First-principles data

CoRh3As4P4 (space group P1) | optPBE-vdW (remark: doubtful: it includes the strain energy of another functional's geometry) | mixing enthalpy with respect to P21/c RhAsP and P21/c CoAsP: 12.40 meV/atom
RhCoAs₂P₂ (space group Pc, no. 7) | AM05 (remark: doubtful: it includes the strain energy of another functional's geometry) | mixing enthalpy with respect to P21/c RhAsP and P21/c CoAsP: 24.82 meV/atom